With r2SCAN, we obtain for Tl<sub>4</sub>Ti<sub>3</sub>O<sub>8</sub> in P-3m1, trigonal a density of 6.39 g/cc, an energy relative to competing phases of 52 meV per atom and a cohesive energy E<sub>c</sub> of 5.29 eV atom⁻¹. Calculations on Li<sub>12</sub>HgCd<sub>5</sub>S<sub>12</sub> in C2, monoclinic with r2SCAN+rVV10 yield a modulus of rigidity (G) of 21 GPa and an E of 52 GPa.